ZrO2 [Pca2_1], point defect Fe(i) by r²SCAN (remark: a lower state may be missing) → Fe site-projected magnetic moment inside the PAW augmentation sphere, defect charge +5 2.35 Bohr magnetons, Fe site-projected magnetic moment inside the PAW augmentation sphere, defect charge +4 1.74 Bohr magnetons, Fe site-projected magnetic moment inside the PAW augmentation sphere, defect charge +3 0.95 Bohr magnetons, Fe site-projected magnetic moment inside the PAW augmentation sphere, defect charge +1 2.80 Bohr magnetons, Fe site-projected magnetic moment inside the PAW augmentation sphere, defect charge -1 1.62 Bohr magnetons